titanium tantalum nitride TiTaN3 [#73] by r²SCAN → volume 11.1 Å³ per atom
lutetium scandium oxide LuSc3O6 [#11] by r²SCAN → volume 11.6 Å³ per atom
lanthanum molybdenum oxide LaMoO3 [#62] by HSE06 → volume 13.1 Å³ per atom
Bi2CuCoO6 [P21/m] by r2SCAN+U+rVV10 → volume 13.2 Å³ per atom
BaHgGe2O6 [#2], non-spin-polarized by r²SCAN → volume 15.3 Å³ per atom
indium tungsten oxide InW3O9 [#164] by r²SCAN → volume 13.2 Å³ per atom
titanium niobium antimonide Ti3Nb2Sb [#158] by r²SCAN → volume 17.9 Å³ per atom
strontium tantalum phosphide Sr2TaP2 [#72], non-spin-polarized by r²SCAN → volume 26.0 Å³ per atom
CaCoCH [#131] by r²SCAN → volume 11.6 Å³ per atom
SmAgUO5 [P-1] by r²SCAN → volume 15.2 Å³ per atom
Sr3AuPO2 [#143] by r²SCAN → volume 20.9 Å³ per atom
V6Fe3B [Cmcm] by r²SCAN → volume 12.1 Å³ per atom
Cs3AuPb2Sn2 [Pmmn] by r2SCAN+rVV10 → volume 42.8 Å³ per atom
manganese rhenium nitride MnReN2 [#160] by r²SCAN → volume 10.7 Å³ per atom
orthorhombic LaYO3 by r²SCAN → volume 15.3 Å³ per atom
copper tin oxide Cu3SnO4 [#14] by r2SCAN+rVV10 → volume 11.6 Å³ per atom